According to r2SCAN, K3LiSb4O12 (R3) has a ρ of 4.35 g cm⁻³. At the r2SCAN level, orthorhombic AlMnSc (Imma) shows a ρ of 3.99 g cm⁻³, a decomposition energy ΔE_d (compound minus competing phases) of 0 meV/atom, a cohesive energy of 4.01 eV atom⁻¹ and a N(E_F) of 0.76 per eV per atom. At the r2SCAN level, cubic AuCa₂Sb (Fm3̄m) shows a ρ of 6.31 g cm⁻³ and a cohesive energy of 3.56 eV atom⁻¹. According to r2SCAN, tetragonal In₃Ni₂Li₃ (I4̄2d) (ISPIN = 1) has a ρ of 6.48 g cm⁻³, a cohesive energy of 2.91 eV atom⁻¹ and a N(E_F) of 0.37 per eV per atom. At the PBE level, cubic IrZrSb (F4̄3m) shows a ρ of 10.47 g cm⁻³, a decomposition energy ΔE_d (compound minus competing phases) of -275 meV/atom and a cohesive energy of 6.36 eV atom⁻¹. According to r2SCAN, rhombohedral Cr₂La₃Ca₃N₇ (R3) has a ρ of 5.29 g cm⁻³, a decomposition energy ΔE_d (compound minus competing phases) of 16 meV/atom and a cohesive energy of 5.13 eV atom⁻¹. At the r2SCAN level, hexagonal VTaC₂ (P6₃/mmc) shows a ρ of 10.57 g cm⁻³, a decomposition energy ΔE_d (compound minus competing phases) of 76 meV/atom, a cohesive energy of 7.54 eV atom⁻¹ and a N(E_F) of 0.20 per eV per atom. At the r²SCAN+rVV10 level, hexagonal europous carbonate (P6₃mc) shows a ρ of 5.61 g cm⁻³, a decomposition energy ΔE_d (compound minus competing phases) of 31 meV/atom and a cohesive energy of 6.14 eV atom⁻¹. At the r2SCAN level, K2SiF6 (P-3m1) shows a ρ of 3.06 g cm⁻³, a decomposition energy ΔE_d (compound minus competing phases) of -71 meV/atom and a cohesive energy of 4.71 eV atom⁻¹. Measurements on K2SiF6 (hieratite, Fm-3m) find a density of 2.665 g/cm³. At the r2SCAN level, cubic PbYbLi₂ (Fm3̄m) shows a ρ of 7.82 g cm⁻³, a decomposition energy ΔE_d (compound minus competing phases) of -7 meV/atom, a cohesive energy of 2.47 eV atom⁻¹ and a N(E_F) of 0.14 per eV per atom. According to r2SCAN, NiAs-type chromium(II) telluride (P6₃/mmc) has a ρ of 6.28 g cm⁻³, a decomposition energy ΔE_d (compound minus competing phases) of 30 meV/atom, a cohesive energy of 3.25 eV atom⁻¹ and a N(E_F) of 0.38 per eV per atom. At the r²SCAN+U level, CsCrBr3 (C2/c) shows a ρ of 4.24 g cm⁻³ and a decomposition energy ΔE_d (compound minus competing phases) of -31 meV/atom. At the r2SCAN level, orthorhombic NiCs₂O₃ (Cmcm) shows a ρ of 4.71 g cm⁻³ and a cohesive energy of 3.58 eV atom⁻¹. According to r²SCAN+rVV10, Cs2NaSbCl6 double perovskite (Fm-3m) has a ρ of 3.40 g cm⁻³, a decomposition energy ΔE_d (compound minus competing phases) of -4 meV/atom and a cohesive energy of 3.20 eV atom⁻¹. At the r2SCAN level, rhombohedral MgSrLi₅N₃ (R3m) shows a ρ of 2.90 g cm⁻³, a decomposition energy ΔE_d (compound minus competing phases) of 44 meV/atom and a cohesive energy of 3.14 eV atom⁻¹. According to r²SCAN+U, tetragonal MnRb₂F₅ (P4/mmm) has a ρ of 3.52 g cm⁻³ and a decomposition energy ΔE_d (compound minus competing phases) of -21 meV/atom. According to r2SCAN, KRuO3 (Pm-3m) has a ρ of 5.35 g cm⁻³ and a cohesive energy of 4.50 eV atom⁻¹. At the r2SCAN level, MnGa3O6 (C2/m) shows a ρ of 4.60 g cm⁻³, a decomposition energy ΔE_d (compound minus competing phases) of 63 meV/atom and a cohesive energy of 4.90 eV atom⁻¹. According to r2SCAN, Fe2SiSe4 (I-42m) has a ρ of 4.15 g cm⁻³, a decomposition energy ΔE_d (compound minus competing phases) of 134 meV/atom and a cohesive energy of 3.77 eV atom⁻¹. According to PBE, hexagonal Co₃HfB₂ (P6/mmm) has a ρ of 10.18 g cm⁻³, a decomposition energy ΔE_d (compound minus competing phases) of 15 meV/atom, a cohesive energy of 6.24 eV atom⁻¹ and a N(E_F) of 0.43 per eV per atom. According to r2SCAN, Ca2Ag3Pb (P-6m2) has a ρ of 6.93 g cm⁻³, a cohesive energy of 2.95 eV atom⁻¹ and a N(E_F) of 0.29 per eV per atom. At the r²SCAN+rVV10 level, Rb2CuInCl6 (Fm-3m) shows a ρ of 3.70 g cm⁻³, a decomposition energy ΔE_d (compound minus competing phases) of 14 meV/atom and a cohesive energy of 3.28 eV atom⁻¹. According to r2SCAN, rhombohedral TcFe₂ZnO₆ (R3) has a ρ of 5.94 g cm⁻³. According to r²SCAN+rVV10, trigonal AlSiTe₃ (P3̄1m) has a ρ of 4.99 g cm⁻³, a decomposition energy ΔE_d (compound minus competing phases) of -26 meV/atom and a cohesive energy of 3.54 eV atom⁻¹.